{"formula": "amorphous-phase InGaZnO4", "case": "O atom (neighbours Zn at 2.04 Å (which has 4 O), In at 2.08 Å (4 O), In at 2.29 Å (6 O), In at 2.45 Å (5 O); 2.83 Å from the defect) at an O vacancy holding one H (charge +1; as H on metal; the missing O was bonded to 1 In and 2 Zn; nearest metals Zn at 2.0 Å, In at 2.1 Å, Zn at 2.3 Å, Ga at 2.8 Å and Ga at 3.0 Å)", "xc": "HSE06 ΔSCF on r2SCAN geometries", "remark": "not checked against measurements; a learned potential made the glass; without the cell's charged background, about 0.2 eV higher per unit of positive charge", "O 1s core-level binding energy shift relative to the O average in the defect-free film [eV]": -0.23}
{"formula": "all-amorphous Al2O3-on-InGaZnO4 stack", "case": "O atom (bonded to 3 Al at 1.83 to 1.89 Å; 2.7 Å from the defect's centre; 1.3 Å into the amorphous Al2O3 from the interface) at Sn on Ga's site with added H (charge +2; 0.5 Å into the amorphous InGaZnO4 from the interface) in a stack", "xc": "PBEsol ΔSCF on HSE06 geometries", "remark": "atoms' shifts narrowly missed their lab check; one small model of the interface; includes a wider rearrangement of the stack; atoms move off their sites; the band offset between the layers probably has the wrong sign", "O 1s CLS vs. mean BE inside defect-free a-InGaZnO4 [eV]": 0.20, "O 1s binding energy shift due to initial-state effects, relative to the line averaged over the interior of the amorphous InGaZnO4 before the defect is introduced [eV]": -1.08, "O 1s CLS, screening part (ref. mean line inside defect-free a-InGaZnO4) [eV]": 1.28}
{"formula": "HfO2 on In-terminated InAs(001)", "case": "O atom (bonded to 4 Hf at 2.11 to 2.24 Å; 3.3 Å into the amorphous HfO2 from the interface) in a stack", "xc": "r2SCAN ΔSCF on HSE06 geometries", "remark": "atoms' shifts narrowly missed their lab check; one small model of the interface", "ΔBE(O 1s) vs. the amorphous HfO2 interior mean [eV]": 0.00}
{"formula": "low-cristobalite SiO2 (101) facet terminated by single silanols at 4.9/nm²", "case": "O atom (in C4H12NOSi; bonded to H and Si; accepting an H bond from O, donating an H bond to O) of the adsorbed product of the step O-SiH2(NEt2)* + N2O → O-SiH(NEt2)(OH)* + N2 (earlier: SiH2(NEt2)2 binds at O-H and loses NEt2 as HNEt2), coverage 0.61 × 10¹⁴ cm⁻²", "xc": "HSE06 ΔSCF on r2SCAN+rVV10 geometries", "remark": "not checked against measurements; the product may have lower forms", "chemical shift ΔE_b of the oxygen 1s binding energy relative to oxygen bonded to nitrogen in N2O vapour [eV]": -3.49}
{"formula": "bare bixbyite In2O3(111)", "case": "O atom (in C2H3O2; bonded to C, and to In of the surface; one of 2 alike) of reacted acetic acid (split into C2H3O2 (on In) and H (on O)), coverage 0.56 per nm²", "xc": "PBEsol ΔSCF on r2SCAN+rVV10 geometries", "remark": "not checked against measurements; other products may be lower", "chemical shift ΔE_b of the oxygen 1s binding energy relative to oxygen bonded to carbon in AcOH vapour [eV]": -1.22}
{"formula": "SiO2 on 4H-SiC(0001) and (000-1) (model 4)", "case": "O atom (bonded to 2 Si at 1.64 Å with an angle of 131°; 3.1 Å from the defect's centre; 0.9 Å into the amorphous SiO2 from the interface at the Si face (0001) of 4H-SiC) at a regular C-C bond with added H (charge 0; spin moment 1 μB; 1.0 Å into the 4H-SiC from the interface at the Si face (0001) of 4H-SiC) in a stack", "xc": "PBEsol ΔSCF on HSE06 geometries", "remark": "atoms' shifts narrowly missed their lab check; one small model of the interface; the mean of any spin-split line; the passivant doesn't stay bonded at the defect; the named bond stays whole, and another breaks", "O 1s CLS vs. mean BE inside defect-free a-SiO2 [eV]": -0.84}
{"formula": "a-InGaO (In:Ga = 3:1)", "case": "O atom (neighbours Ga at 1.89 Å (which has 4 O), In at 2.12 Å (5 O), In at 2.35 Å (7 O), In at 2.48 Å (6 O); 2.51 Å from the defect) at interstitial H (charge -1; as H on metal; nearest metals In at 1.8 Å, In at 1.9 Å, Ga at 2.8 Å, Ga at 3.2 Å and In at 3.5 Å)", "xc": "HSE06 ΔSCF on r2SCAN geometries", "remark": "not checked against measurements; a learned potential made the glass; usually not the lowest form at this charge; without the cell's charged background, about 0.2 eV higher per unit of positive charge", "O 1s core-level binding energy shift relative to the O average in the defect-free film [eV]": -0.15}
{"formula": "O-covered Mo(110) (0.50 ML, threefold sites, 2×1)", "case": "O atom (in CH3O3S; bonded to S, and to Mo of the surface) of reacted MeSO3H (split into CH3O3S (on Mo) and H (on O)), coverage 0.89 × 10¹⁴ cm⁻²", "xc": "PBEsol ΔSCF on r2SCAN+rVV10 geometries", "remark": "not checked against measurements; other products may be lower", "core-level O 1s binding-energy shift (relative to O bonded to S in gaseous MeSO3H, after adding the adsorbate-free surface's work function) [eV]": -0.84}
{"formula": "clean (10-10)-oriented AlN surface", "case": "O atom (in ClMoO2; bonded to Mo) of the adsorbed product of the step MoO2Cl2 → MoO2Cl* + Cl*, coverage 1.08 × 10¹⁴ cm⁻²", "xc": "HSE06 ΔSCF on r2SCAN+rVV10 geometries", "remark": "not checked against measurements; the product may have lower forms", "chemical shift ΔE_b of the oxygen 1s binding energy relative to oxygen bonded to molybdenum in MoO2Cl2 vapour [eV]": -2.79}
{"formula": "β-phase Ga2O3 (010) facet with a hydroxyl layer of 5.8 terminally bound and 5.8 bridge-bonded OH per nm²", "case": "O atom (in ClMoO2; bonded to Mo, and to Ga of the surface; accepting an H bond from O) of the adsorbed product of the step O-H* + MoO2Cl2 → O-MoO2Cl* + HCl, coverage 0.73 × 10¹⁴ cm⁻²", "xc": "HSE06 ΔSCF on r2SCAN+rVV10 geometries", "remark": "not checked against measurements; the product may have lower forms", "chemical shift ΔE_b of the oxygen 1s binding energy relative to oxygen bonded to molybdenum in MoO2Cl2 vapour [eV]": -2.15}
{"formula": "bare Ru(0001)", "case": "O atom (bonded to C and Si, and to Ru of the surface) of intact adsorbed SiMe3(OEt), coverage 0.99 per nm²", "xc": "PBEsol ΔSCF on r2SCAN+rVV10 geometries", "remark": "not checked against measurements; at best metastable, as a reacted form is lower", "core-level O 1s binding-energy shift (relative to O bonded to C and Si in gaseous SiMe3(OEt), after adding the adsorbate-free surface's work function) [eV]": 0.14}
{"formula": "In-Ga-Zn oxide (amorphous, 2:1:1 metal atomic ratio)", "case": "O atom (neighbours Ga at 1.80 Å (which has 4 O), Zn at 1.96 Å (4 O), In at 2.12 Å (6 O); 3.21 Å from the defect) at interstitial H (charge -1; as H on metal; nearest metals Zn at 1.6 Å, In at 1.8 Å, In at 3.2 Å, In at 3.4 Å and Ga at 3.5 Å)", "xc": "HSE06 ΔSCF on r2SCAN geometries", "remark": "not checked against measurements; a learned potential made the glass; usually not the lowest form at this charge; includes a lasting rearrangement of the glass; without the cell's charged background, about 0.2 eV higher per unit of positive charge", "O 1s core-level binding energy shift relative to the O average in the defect-free film [eV]": -0.33}
{"formula": "TiN(001)–amorphous HfO2–TiN(001) junction with O added at an areal density of 5.2 nm⁻²", "case": "added O atom (bonded to 5 Ti at 2.08 to 2.20 Å; 2.3 Å into the electrode from the electrode's outer plane) at interstitial O (2.3 Å into the electrode from the electrode's outer plane) in a stack", "xc": "PBEsol ΔSCF on r2SCAN geometries", "remark": "atoms' shifts narrowly missed their lab check; one small model of the interface; the stack has a lower, rebuilt form; includes a wider rearrangement of the stack; the shift's zero is unsure by a few tenths of an eV; includes this model's interface dipole", "O 1s core-level shift relative to the mean binding energy 3 to 5.5 Å from the metal in defect-free amorphous HfO2 [eV]": 0.78, "O 1s initial-state BE shift relative to the average for atoms between 3 and 5.5 Å from the metal in pristine amorphous HfO2 [eV]": 1.69, "final-state contribution to the O 1s core-level shift relative to the average line 3 to 5.5 Å from the metal in defect-free amorphous HfO2 [eV]": -0.91}
{"formula": "HfO4Si", "sg": "I41/amd", "case": "Sn_Hf, charge -2, atom: O with 1 Si at 1.60 Å, 1 Hf at 2.10 Å and 1 Sn at 2.31 Å, 2.3 Å from the defect", "xc": "r2SCAN ΔSCF", "remark": "such values missed their lab check", "change in oxygen 1s binding energy from its perfect-crystal value [eV]": -1.36, "initial-state term of ΔE_B(O 1s) (defective minus perfect crystal) [eV]": -1.25, "core-hole screening component of the oxygen 1s XPS chemical shift vs. the defect-free crystal [eV]": -0.11}
{"formula": "In-Ga-Zn oxide (amorphous, 3:1:2 metal atomic ratio)", "case": "O atom (neighbours In at 2.03 Å (which has 5 O), Ga at 2.08 Å (4 O), In at 2.14 Å (6 O), In at 2.19 Å (6 O); H at 2.29 Å; 2.29 Å from the defect) at interstitial H (charge -1; as H on metal; nearest metals Ga at 1.8 Å, In at 1.8 Å, Zn at 2.9 Å, In at 3.0 Å and In at 3.3 Å)", "xc": "r2SCAN ΔSCF", "remark": "not checked against measurements; a learned potential made the glass; usually not the lowest form at this charge; without the cell's charged background, about 0.2 eV higher per unit of positive charge", "O 1s core-level binding energy shift relative to the O average in the defect-free film [eV]": 0.05}
{"formula": "HfO2/SiO2 gate stack on Si(110)", "case": "O atom (bonded to 2 Si at 1.61 Å with an angle of 132°; 2.6 Å into the amorphous SiO2 from the Si/SiO2 interface at the channel's lower face) in a stack", "xc": "PBEsol ΔSCF on HSE06 geometries", "remark": "atoms' shifts narrowly missed their lab check; one small model of the interface", "O 1s XPS chemical shift referenced to the mean line in the interior of the amorphous SiO2 above the channel [eV]": -0.12, "initial-state (IS) core-level shift ΔE_IS of O 1s, with the mean binding energy inside the amorphous SiO2 on the channel's top face taken as zero [eV]": -0.24, "screening contribution to the O 1s binding-energy shift, referenced to the average inside the amorphous SiO2 on top of the channel [eV]": 0.12}
{"formula": "amorphous In-Ga-Zn oxide (In:Ga:Zn = 1:3:6)", "case": "O atom (of a hydroxyl; neighbours Zn at 1.92 Å (which has 3 O), Zn at 2.04 Å (5 O); H at 0.990 Å; 0.99 Å from the defect) at an O vacancy holding two H (charge +2; as one H on metal and a hydroxyl; the missing O was bonded to 1 In, 1 Ga and 2 Zn; nearest metals Ga at 1.9 Å, Zn at 2.0 Å, Zn at 2.2 Å, In at 3.1 Å and Ga at 3.5 Å)", "xc": "r2SCAN ΔSCF", "remark": "a learned potential made the glass; without the cell's charged background, about 0.2 eV higher per unit of positive charge", "O 1s core-level binding energy shift relative to the O average in the defect-free film [eV]": 1.00}
{"formula": "a-GaZnO (Ga:Zn = 1:5)", "case": "O atom (neighbours Zn at 1.95 Å (which has 4 O), Zn at 1.95 Å (4 O), Ga at 2.08 Å (4 O), Zn at 2.11 Å (5 O); 3.87 Å from the defect) at an O vacancy holding one H (charge -1; as H on metal; the missing O was bonded to 1 Ga and 3 Zn; nearest metals Zn at 1.4 Å, Zn at 1.9 Å, Zn at 2.0 Å, Ga at 2.3 Å and Zn at 3.3 Å)", "xc": "HSE06 ΔSCF on r2SCAN geometries", "remark": "not checked against measurements; a learned potential made the glass; it may ionize in a larger cell; metals trap two of the electrons, and in HSE06 such forms are almost never as stable as charge +1; without the cell's charged background, about 0.2 eV higher per unit of positive charge", "O 1s core-level binding energy shift relative to the O average in the defect-free film [eV]": -1.22}